Simulation summary

bilayer of GaSe-type Ga2SSe (S-Ga-Ga-Se from the bottom) on PtSe2 in AbC AccA stacking, stacking listed bottom to top, anions in uppercase, layers strained to a common in-plane lattice constant; optB86b-vdW (remark: not checked against measurements); electrostatic potential difference (vacuum above minus vacuum below): 401.9 mV; interlayer C-mode frequency (rigid-layer approximation): 15.3 cm⁻¹; rigid-layer breathing mode frequency: 25.0 cm⁻¹
zinc-blende aluminum arsenide in F-43m, cubic, beryllium-tellurium pair (Be_{Al}–Te_{As}), charge 0, atom: Be with 3 As at 2.27 Å and 1 Te at 2.54 Å, part of the defect; r2SCAN ΔSCF (remark: such values missed their lab check, which had only other elements; one k-point can split like atoms by about 0.3 eV; less sure, as charge may have moved towards the hole); Be 1s core-level shift with respect to Be_Al in the -1 charge state: 0.57 eV
HF attack on a VO(OH)2-OVO(OH)2 cluster representing V2O5 with V–O bond rupture in aqueous medium, 3 added explicit waters, c(etchant) = 1 mol/L, via initial addition of the new group to the metal; ωB97M-V/SMD//B3LYP-D4 (remark: this method missed its lab check; the change with temperature is unreliable; the metal has fewer neighbors than in many solids, so may react far more easily than its film; the metal may hold too few waters; ωB97M-V's barriers on metals are below measured ones; forms with a further bridge, which can be much lower, were left out); Δ‡G at 80 °C (greatest increase from the reactants or any preceding local minimum): 55.2 kJ mol⁻¹; log10 of the pseudo-first-order Eyring rate constant per bond in s⁻¹ at 80 °C and 1 mol/L etchant: 4.7
fluorinated m-HfO2(-111) with 18.3 F/nm², reaction Hf(OCH3)2* + 2 F* → Hf vacancy + HfF2(OCH3)2(g) at a top Hf atom (originally bonded to 6 F; already out on the surface, 6.3 Å from its lattice site), on a reconstructed surface, cell area 1.31 nm²; RPBE//r2SCAN+rVV10 (remark: not checked against measurements; includes a rearrangement of the surface; the surface has many rebuilt forms, and lower ones may exist; the surface is metastable, as it has a lower form); desorption energy (E_des) of the etch product: -0.33 eV
clean Au(111) single-crystal surface, ordered monolayer of the phosphonic acid C12H24F3O3P (R-PO(OH)2 → RPO3H* + ½ H2, R = 12,12,12-trifluorododecyl); optB88-vdW on rev-vdW-DF2 geometries (remark: not checked against measurements; without the herringbone reconstruction; a small difference, which magnifies errors); ΔE_rxn per additional molecule for a coverage change from 3.43 to 3.92 nm⁻² (exothermic if negative): -1.9 eV; ΔE_rxn per additional molecule for a coverage change from 3.92 to 4.58 nm⁻² (exothermic if negative): -2.6 eV
zircon-type ZrSiO4, substitutional nitrogen on the oxygen site, net spin moment: 0 μB for charge +1, 1 μB for charge 0; DD-r2SCAN (remark: one charge is never the lowest (negative U); the same atoms are lower as another defect); (+/0) thermodynamic transition level above the valence band edge: 1.83 eV; (+/0) thermodynamic transition level below the conduction band edge: 5.85 eV
Cu2Al3 in P-3m1, trigonal, unsupported (11-20) film with a thickness of 1.23 nm, made, 6-layer slab; r2SCAN (remark: not checked against measurements); per-atom excess energy E_exc vs. bulk (0 K): 0.159 eV per atom; excess energy per unit nominal surface area at 0 K: 1.08 J m⁻²
monoclinic gallium oxide, nitrogen-zirconium pair (N_{O}–Zr_{Ga}), charge 0, on the O site with 4 Ga at 1.87 to 2.07 Å and the Ga site with 6 O at 1.94 to 2.07 Å, atom: N with 3 Ga at 1.86 to 2.00 Å and 1 Zr at 2.11 Å, part of the defect; HSE06 ΔSCF on r2SCAN geometries (remark: such values missed their lab check); N 1s core-level shift with respect to N_O in the -1 charge state: 0.41 eV
cubic zinc sulfide, aluminum-hydrogen pair (Al_{Zn}–H_{i}), charge 0, C3v symmetry, local vibrational mode: the 2nd highest of 5, a bend or wag of H across its bond to Al, 2-fold degenerate; r2SCAN; change in harmonic wavenumber upon deuteration at the defect's H site: -255.0 cm⁻¹; H/D wavenumber ratio in the harmonic approximation on deuteration of the defect: 1.392
amorphous oxide with a metal composition of In:Ga:Zn = 1:1:4, metal atom (of those within 4 Å) whose 1s level changes most at an O vacancy (charge +2); LAK ΔSCF on r2SCAN geometries (remark: not checked against measurements; a learned potential made the glass; without the cell's charged background, about 0.2 eV higher per unit of positive charge; some sites include a lasting rearrangement of the glass); average In 3d chemical shift at 6 indium sites from the mean indium binding energy in the defect-free film: 0.44 eV; minimum In 3d core-level shift (CLS) across 6 In sites, referenced to the mean In binding energy in the defect-free film: 0.23 eV; maximum ΔE_B(In 3d) over 6 In-occupied sites, referenced to the mean for In in the defect-free film: 0.58 eV; average Zn 2p chemical shift at 17 zinc sites from the mean zinc binding energy in the defect-free film: 0.71 eV; minimum Zn 2p core-level shift (CLS) across 17 Zn sites, referenced to the mean Zn binding energy in the defect-free film: -0.14 eV; maximum ΔE_B(Zn 2p) over 17 Zn-occupied sites, referenced to the mean for Zn in the defect-free film: 1.15 eV
amorphous oxide with a metal composition of In:Ga:Zn = 4:2:3, hydroxyl's O at interstitial H (charge +1); r2SCAN (remark: such values missed their lab check; a learned potential made the glass; some sites aren't minima in HSE06; some sites include a lasting rearrangement of the glass); 24-site mean of the magnitude of C_Q = eQV_zz/h for O-17: 5.23 MHz; smallest absolute ¹⁷O quadrupole coupling constant C_Q among 24 sites: 3.26 MHz; maximum magnitude of the ¹⁷O quadrupolar coupling constant C_Q over 24 sites: 6.70 MHz; 1σ dispersion in the magnitude of C_Q (e²qQ/h) for ¹⁷O over 24 sites: 1.05 MHz; ¹⁷O NQCC magnitude abs(C_Q), averaged over the 4 sites where it is bonded to 3 In: 5.85 MHz
boron nitride in F-43m, cubic, beryllium-beryllium pair (Be_{B}–Be_{B}), charge -1, spin 1/2, about C2v symmetry, nucleus: B with 4 N at 1.53 to 1.57 Å, 2.95 Å from the atom with the most spin, mean of 4 alike; r2SCAN on HSE06 geometries; nuclear quadrupole coupling constant of ¹¹B: -0.47 MHz; site spin magnetisation (Voronoi-cell integration): -0.003 electrons
β-Ga2O3 (space group C2/m) doped with 3.2×10²¹ cm⁻³ V (8.33% substitution on the Ga sublattice), neutral dopants periodically arranged on sites with 6-fold oxygen coordination, undoped lattice constants from r2SCAN, SOC omitted; LAK on r2SCAN geometries (remark: not checked against measurements); Ē_d,maj − E_V of the lowest V d level in the CB: 3.63 eV; lower band edge of the lowest majority-channel V d resonance in the conduction band with respect to the VBM: 3.57 eV; top of the lowest V d level for majority spin inside the conduction band, VBM-referenced: 3.72 eV; occupancy f of the lowest V-d level in the CB (majority spin): 0.0 %; V-projected weight of the lowest spin-majority V d state in the conduction band: 88 %
hydroxylated monoclinic HfO2 (-111) facet with 2.3 terminal OH and 2.3 μ-OH groups per nm², surface O atom (bonded to 3 Hf, and to Si of the adsorbate; 1.4 Å below the adsorbate-free surface's top heavy atom) beside intact adsorbed SiH2(NMe2)2, adsorbate coverage of 0.76 per nm²; r2SCAN+rVV10 (remark: a bond of the surface opens); smallest bonded O–Hf distance: 2.21 Å; length of the longest oxygen–hafnium bond: 2.32 Å; bond length between surface O and adsorbate Si: 1.72 Å
the transition state of the gas-phase protolysis Co(CH2CHCH2)(CO)3 + (CH3)3CNH2 → Co((CH3)3CNH)(CO)3 + CH3CHCH2, singlet path; ωB97X-D3(BJ); r(Co–C) for the bond being broken: 2.27 Å; Mayer bond order (MBO) of the Co–C bond being broken: 0.67; r(H–N) for the bond being broken: 1.37 Å; Mayer bond order (MBO) of the H–N bond being broken: 0.36; r(Co–N) for the bond being formed: 1.96 Å; Mayer bond order between the bond-forming Co and N atoms: 0.65
wurtzite AlN in P63mc, Si on Al's site next to a vacancy of N, charge +1, spin 1/2, about Cs symmetry, nucleus: Al with 3 N at 1.88 to 1.90 Å, 3.19 Å from the atom with the most spin, mean of 2 alike; PBEsol on HSE06 geometries; ²⁷Al quadrupolar coupling constant: 10.4 MHz; site spin magnetisation (Voronoi-cell integration): 0.112 electrons
InN (space group P63mc) with 2.78% Se occupancy of the N sites (8.9×10²⁰ Se atoms per cm³), periodic dopants in the neutral charge state, lattice vectors of the r2SCAN-relaxed undoped host, spin-orbit effects omitted; TASK on r2SCAN geometries (remark: not checked against measurements); penetration of the Fermi level into the rigid conduction band of the undoped host filled with as many electrons: 1.530 eV; density of states at E_F with the host bands unperturbed and E_F shifted to give the same electron concentration: 1.5e+21 per eV per cm³
aqueous-phase scission of the Si-O linkage by HF with H3O⁺ in the Si(CH3)F2-OSiH3 cluster representing a low-κ organosilicate dielectric, 3 additional explicit water molecules, 1 M preassociated etchant, associative pathway; ωB97M-V/C-PCM//B3LYP-D4 (remark: this method missed its lab check; the change with temperature is unreliable); decadic logarithm of the Eyring–Polanyi rate per bond in s⁻¹ at 80 °C with the pre-formed etchant complex at 1 mol dm⁻³: -1.1
hydroxylated anatase TiO2(001) (4.7 terminal OH nm⁻²), reaction O-H* + TiF4 → O-TiF3* + HF (first ligand exchange), 1.28 nm² surface cell; r2SCAN+rVV10 (remark: the saddle covers only part of the step); R(H-F) in the transition-state geometry, new bond: 1.67 Å; R(Ti-O) in the transition-state geometry, new bond: 1.98 Å; d(O–H) at the TS (bond cleaved): 0.99 Å; d(Ti–F) at the TS (bond cleaved): 1.88 Å; lower limit of the transition-state imaginary frequency: 421 cm⁻¹
amorphous oxide with a metal composition of In:Ga:Zn = 1:1:2, O atom (bonded to 1 Ga and 2 Zn; 2.92 Å from the defect) at an O vacancy (charge +2; the missing O was bonded to 1 Ga and 2 Zn; nearest metals Zn at 2.4 Å, Zn at 2.5 Å, Ga at 3.0 Å, Zn at 3.1 Å and Ga at 3.3 Å); LAK on r2SCAN geometries (remark: such values missed their lab check; a learned potential made the glass); C_Q (e²qQ/h) of ¹⁷O: 4.81 MHz
NaCl in Fm-3m, in tension along [110], other stresses relaxed; RPBE; true tensile stress at 1% strain: 0.30 GPa; true tensile stress at 2.5% strain: 0.71 GPa; true tensile stress at 5% strain: 1.34 GPa; true tensile stress at 7.5% strain: 1.86 GPa; true tensile stress at 10% strain: 2.32 GPa; true tensile stress at 12.5% strain: 2.68 GPa
Si2N2O in Cmc21, vanadium (V, which isn't a vacancy) on Si's site, charge -1, spin 1, about C1 symmetry, nucleus: V with 1 O at 1.81 Å and 3 N at 1.92 to 1.95 Å, part of the defect and with the most spin; PBEsol on HSE06 geometries (remark: not checked against measurements); ⁵¹V quadrupolar coupling constant: 1.32 MHz
α-gallium nitride, iridium in an interstitial position, charge 0, spin 1/2, about Cs symmetry, nucleus: Ga with 2 N at 1.85 to 1.88 Å and 1 Ir at 2.21 Å, 2.21 Å from the atom with the most spin; HSE06 (remark: the isotropic part lacks core polarization); ⁶⁹Ga isotropic hyperfine coupling: -42.6 MHz; dipolar hyperfine coupling T(⁶⁹Ga) (A∥ = A_iso + 2T): 1.15 MHz
amorphous gallium zinc oxide with an atomic Ga:Zn ratio of 2:1, Zn atom (bonded to 5 O; 3.57 Å from the defect) at interstitial H (charge -1; as H on metal; nearest metals Ga at 1.5 Å, Ga at 2.5 Å, Ga at 2.8 Å, Ga at 3.0 Å and Ga at 3.1 Å); r2SCAN (remark: not checked against measurements; a learned potential made the glass; usually not the lowest form at this charge; without the cell's charged background, about 0.2 eV higher per unit of positive charge; with the core hole its sign may differ); initial-state Zn 1s core-level binding energy shift relative to the Zn average in the defect-free film: 0.54 eV; initial-state zinc 1s core-electron binding energy minus that of the same atom without the defect: 0.08 eV
NH2/NH-terminated a-Si3N4 (4.3 NH2 nm⁻², 4.3 NH nm⁻²), etch step (*N)2Si(OH)2 + H2O(g) → (*N)Si(OH)3 + *NH (H2O breaking the Si-N back bond, with a neighbouring group of the surface as the proton's relay; once the site has reacted with 1 H2O), Si center, neighbors before reaction O (1.63 Å), O (1.66 Å), N (1.75 Å) and N (1.79 Å), scission of the 1.75 Å bond, 1.16 nm² cell; r2SCAN+rVV10 (remark: its edge-sharing tetrahedra may be unusually reactive; one patch of a glass that a learned potential made; one site of one small amorphous model; the product has a lower form; the surface is metastable, as it has a lower form); length of the newly formed Si–O bond in the product: 1.67 Å; r(N–H) of the shorter new bond in the product: 1.01 Å; length of the longer of the two newly formed N-H bonds in the product: 1.03 Å
amorphous indium gallium oxide with an atomic In:Ga ratio of 2:1, O atom (bonded to 3 In and 1 Ga; 3.62 Å from the defect) at interstitial H (charge +1; as a hydroxyl; nearest metals In at 2.4 Å, In at 2.4 Å, In at 2.7 Å, Ga at 2.7 Å and Ga at 2.9 Å); r2SCAN (remark: not checked against measurements; a learned potential made the glass; without the cell's charged background, about 0.2 eV higher per unit of positive charge; with the core hole its sign may differ); initial-state O 1s core-level binding energy shift relative to the O average in the defect-free film: -0.02 eV; initial-state oxygen 1s core-electron binding energy minus that of the same atom without the defect: 0.07 eV
W adatom on pseudomorphic 2 ML Ir/Rh(111); PBEsol (remark: the added element's arrangement is assumed); nearest-neighbor Ir distance at the saddle point of the minimum-barrier hop: 2.29 Å; perpendicular height at the transition state for the most favourable hop, referenced to the clean surface's highest atom: 1.79 Å; Bader charge at the transition state for the most favourable hop: 0.77 e; Hirshfeld spin moment (absolute value) of the diffusing adatom at the top of the lowest hopping barrier: 0.00 μB
first transition state in the aqueous cleavage of the Ge-O bond of Ge(OH)3-OGe(OH)3 (a cluster model of GeO2) by oxalic acid, 3 further explicit waters, etchant at 1 mol/L, associative path; at this point: Ge-O forms; ωB97M-V/SMD//B3LYP-D4; WBI of the Ge–O bond to the leaving group: 0.72; intrinsic atomic orbital partial charge on the central germanium atom: 1.75 e; IAO charge on the leaving O: -0.93 e; Ge-O WBO (bond being formed): 0.16
indium- and tungsten-doped TiO2 anatase (2 In and 1 W in place of titanium in 16 formula units), most stable arrangement identified, cell fully relaxed at 0 GPa; r2SCAN+rVV10 (remark: this method missed its lab check; the rutile cell can't hold a distortion that may lower it; these methods wrongly put other TiO2 phases below rutile); energy difference ΔE relative to the rutile structure: 33.7 meV per formula unit
cubic yttrium oxide in Ia-3, cubic, oxygen–yttrium divacancy (Vac_{O}–Vac_{Y}), charge 0, spin 1/2, on the Y site with 6 O at a mean 2.28 Å, about C1 symmetry, nucleus: Y with 6 O at 2.21 to 2.36 Å, 2.34 Å from the atom with the most spin; r2SCAN on HSE06 geometries (remark: this charge is never the stable one; the isotropic part lacks core polarization); A_iso(⁸⁹Y): 6.85 MHz; ⁸⁹Y dipolar hyperfine coupling constant T (A∥ = A_iso + 2T): 0.18 MHz
m-zirconia, lanthanum-hydrogen pair (La_{Zr}–H_{i}), q = -2; r2SCAN; O Bader charge (one atom, 3.0 Å from the defect center): -1.37 e; Zr Bader charge (one atom, 3.1 Å from the defect center): 2.60 e; O Bader charge averaged over 2 atoms located 3.2 Å from the center of the defect: -1.35 e; O Bader charge (one atom, 3.5 Å from the defect center): -1.34 e; O Bader charge (one atom, 3.6 Å from the defect center): -1.36 e; O Bader charge (one atom, 3.7 Å from the defect center): -1.36 e
clean 2-layer Ge/Si(001)-2×1, neutral Pb atom on Si's site, 2.36 nm² surface cell; r2SCAN+rVV10 (remark: this method missed its lab check; includes a rearrangement of the surface); segregation energy to the 3rd atomic layer from the 9th, under a dimer row (negative = energetically favored): -0.48 eV